{"formula": "CsY₂F₇", "sg": "#65", "case": "neutral missing F atom (V_F) (site 3 of 3), vs. pure elements, 40 atoms/cell", "xc": "r²SCAN+D3(BJ)", "E_form [eV]": 6.84}
{"formula": "ordered Si₀.₅Ge₀.₅", "sg": "#146", "case": "neutral missing Ge atom (V_Ge) (site 3 of 4), supercell size: 48 atoms, chemical potential limit: Si-rich", "xc": "HSE06", "remark": "doubtful: it includes the strain energy of another functional's geometry", "E_form [eV]": 3.45}
{"formula": "SrMgCu₂Si₂", "sg": "#164", "case": "neutral Cu antisite on the Si site (Cu_Si), vs. pure elements, 24 atoms/cell", "xc": "HSE06", "remark": "doubtful: it includes the strain energy of another functional's geometry", "E_form [eV]": 0.47}
{"formula": "TiMo₃S₇Se", "sg": "#6", "case": "neutral missing S atom (V_S) (site 4 of 7), vs. pure elements, 24 atoms/cell", "xc": "HSE06+D3(BJ)", "remark": "doubtful: it includes the strain energy of another functional's geometry", "E_form [eV]": 2.25}
{"formula": "Mg₃WPt₁₂", "sg": "#123", "case": "neutral missing Pt atom (V_Pt) (site 5 of 5), vs. pure elements, 32 atoms/cell", "xc": "r²SCAN", "E_form [eV]": 1.61}
{"formula": "Ta3Si2", "sg": "P4/mbm", "case": "neutral Ta vacancy (6-fold site), 30-atom cell, Si-rich", "xc": "AM05", "remark": "doubtful: it includes the strain energy of another functional's geometry", "E_form [eV]": 1.23}
{"formula": "rubidium copper trichloride (RbCuCl₃)", "sg": "#15", "case": "neutral Li interstitial defect (Liᵢ), vs. pure elements, 40 atoms/cell", "xc": "PBEsol", "remark": "doubtful: the cell, or its vacuum, may be too small for this result", "E_form [eV]": -2.84}
{"formula": "TaMo₃Se₇Te", "sg": "#156", "case": "neutral Se antisite on the Mo site (Se_Mo) (site 2 of 3), vs. pure elements, 36 atoms/cell", "xc": "r²SCAN+rVV10", "E_form [eV]": 4.73}
{"formula": "ordered In₀.₂₅Ga₀.₇₅Sb", "sg": "#160", "case": "neutral missing In atom (V_In) (site 2 of 2), vs. pure elements, 48 atoms/cell", "xc": "PBEsol", "remark": "doubtful", "E_form [eV]": 1.40}
{"formula": "Tl₂Cr₂PbO₈", "sg": "#166", "case": "neutral missing O atom (V_O) (site 1 of 2), vs. pure elements, 26 atoms/cell", "xc": "SCAN+rVV10", "remark": "doubtful: it includes the strain energy of another functional's geometry", "E_form [eV]": 3.77}
{"formula": "Pb₆SSe₃Te₂", "sg": "#12", "case": "neutral Se antisite on the Pb site (Se_Pb) (site 2 of 2), vs. pure elements, 36 atoms/cell", "xc": "HSE06", "remark": "doubtful", "E_form [eV]": 1.75}
{"formula": "La₂CoGe₂", "sg": "#12", "case": "neutral missing La atom (V_La) (11-fold site), vs. pure elements, 30 atoms/cell", "xc": "SevenNet-0 (machine-learned potential)", "E_form [eV]": 3.54}
{"formula": "Sc₄CoPd₂Zn", "sg": "#166", "case": "neutral missing Pd atom (V_Pd), vs. pure elements, 32 atoms/cell", "xc": "PBEsol", "E_form [eV]": 2.18}
{"formula": "Cs₂SeF₂Cl₄", "sg": "#139", "case": "neutral missing Se atom (V_Se), vs. pure elements, 36 atoms/cell", "xc": "PBEsol", "E_form [eV]": 7.67}
{"formula": "CuPS", "sg": "#62", "case": "neutral Cu self-interstitial (Cuᵢ), vs. pure elements, 24 atoms/cell", "xc": "r²SCAN", "E_form [eV]": 1.77}
{"formula": "Ru₂Rh₃CoAl₆", "sg": "#139", "case": "neutral missing Rh atom (V_Rh) (14-fold site), vs. pure elements, 24 atoms/cell", "xc": "PET-OMat-S (machine-learned potential)", "E_form [eV]": 2.73}